{"formula": "Al₂O₃-covered Ge(001)", "case": "O atom (bonded to 3 Al at 1.75 to 2.17 Å; 5.4 Å into the amorphous Al2O3 from the interface) in a stack", "xc": "PBEsol ΔSCF on HSE06 geometries", "remark": "atoms' shifts narrowly missed their lab check; one small model of the interface", "core-level O 1s binding-energy shift (relative to the mean line inside the amorphous Al2O3) [eV]": -0.51, "initial-state part of the O 1s shift (relative to the mean line inside the amorphous Al2O3) [eV]": -0.41, "final-state (screening) part of the O 1s shift (relative to the mean line inside the amorphous Al2O3) [eV]": -0.10}
{"formula": "L11 PtCu", "sg": "R-3m", "case": "r2SCAN structure", "xc": "PBEsol", "product ρλ of resistivity and mean free path (constant mean free path, along a) [×10⁻¹⁶ Ω m²]": 6.77, "product ρλ of resistivity and mean free path (constant mean free path, along c) [×10⁻¹⁶ Ω m²]": 15.0, "product ρλ of resistivity and mean free path (constant mean free path, from the conductivity's mean over directions) [×10⁻¹⁶ Ω m²]": 8.28}
{"formula": "monoclinic HfO₂(001) ALD starting surface with 7.6 bridging hydroxyls (OH) per nm²", "case": "reaction O-H* + O-Hf(NMe2)3* → (O)2Hf(NMe2)2* + HNMe2 (later ligand exchange; following O-H* + Hf(NMe2)4 → O-Hf(NMe2)3* + HNMe2; the grafted Hf is bonded to two O and one OH of the surface), 1.06 nm² cell", "xc": "ωB97M-V//r2SCAN+rVV10", "remark": "not checked against measurements", "reaction energy (to the separated products) [eV]": 0.71, "reaction energy (to the adsorbed products, before desorption) [eV]": -0.70, "desorption energy of the gaseous product [eV]": 1.41}
{"formula": "a-InGaZnO (In:Ga:Zn = 3:1:1) with one O atom replaced by Cl", "case": "mean over sites", "xc": "HISS", "remark": "a learned potential made the glass; not checked against measurements", "reaction energy of filling the O vacancy (negative if favourable) (from ½Cl2, charge 0 when empty and +1 when filled, Fermi level at the conduction band minimum) [eV]": -1.95, "reaction energy of filling the O vacancy (negative if favourable) (from ½Cl2, charge +2 when empty and +1 when filled, Fermi level at the conduction band minimum) [eV]": -2.17}
{"formula": "gas-phase dissociative ionization e⁻ + InMe2(nBu) → InMe(nBu) + CH3⁺ + 2 e⁻", "xc": "r2SCAN-D4//ωB97X-D3(BJ)", "remark": "not checked against measurements", "thermochemical threshold energy at 0 K [eV]": 12.57}
{"formula": "a regular O atom near the interface of amorphous SiO2 on amorphous InGaZnO4 (model 2)", "case": "5.7 Å into the amorphous SiO2 from interface 1, total charge +1, reaction: O-H → H on another O, sought towards the channel's middle", "xc": "r2SCAN + harmonic transition-state theory", "remark": "one path at one site in one model; may include a change elsewhere in the stack; only H's modes are counted; no tunnelling; not checked against measurements", "kinetic isotope effect on the forward rate, hydrogen over deuterium (at 125 °C)": 2.8, "kinetic isotope effect on the forward rate, hydrogen over deuterium (at 400 °C)": 2.0, "kinetic isotope effect on the reverse rate, hydrogen over deuterium (at 125 °C)": 3.3, "kinetic isotope effect on the reverse rate, hydrogen over deuterium (at 400 °C)": 2.2}
{"formula": "a free-standing (101) film of 8 cation layers cut from polar orthorhombic (Pca21) ZrO2", "case": "polar axis c, with 1 × (O replaced by N on the positive face and H⁺ added on the negative face) per 37 Å² cell", "xc": "r2SCAN+rVV10", "remark": "not checked against measurements; sensitive to the arrangement of H; the k-mesh can miss a band edge", "electron affinity (from the bulk band edge, polarization's positive face) [eV]": 2.09, "electron affinity (from the bulk band edge, polarization's negative face) [eV]": 1.64}
{"formula": "clean Mo(110)", "case": "reaction Ru(tmm)(CO)3 → C7H5O3Ru* + H* (by C-H scission; Ru(tmm)(CO)3 = tricarbonyl(trimethylenemethane)ruthenium) at a full inhibitor layer of butanethiol (bound by BuSH → C4H9S* + ½ H2; 5.9 per nm²), less one molecule per cell,, 1.54 nm² cell", "xc": "rev-vdW-DF2//r2SCAN+rVV10", "remark": "not checked against measurements", "reaction energy (from the separated reactants to the adsorbed products) [eV]": 0.05}